Simulation summary

At the HSE06+BSE level, C2H9N4O4P (Cc) shows a binding energy of the lowest zero-momentum exciton of 2.802 eV, an excitation energy of the lowest-lying bright excitonic state of 4.927 eV and a n at 589 nm including e–h interaction of 1.720.

According to r2SCAN+D3(BJ), FeCl2F6 (R-3, #148) (at 4.5 GPa) has a lattice parameter along the a axis of 6.869 Å, a c-axis lattice parameter of 8.485 Å, a density of 3.458 g/cm3, a nearest-neighbor distance averaged over all atoms of 1.783 Å, a distance from chlorine to the closest atom in its first coordination shell of 1.884 Å and a maximum distance from Cl to its first-shell neighbors of 1.884 Å.

According to r2SCAN-L, Hf2ReRh (P4/mmm) (on the lattice of Hf2MnRh) has a calculated band-gap energy of 0.0 eV.

At the HSEsol level, C22H24S2 (P-1, #2) shows a calculated band-gap energy of 3.5 eV.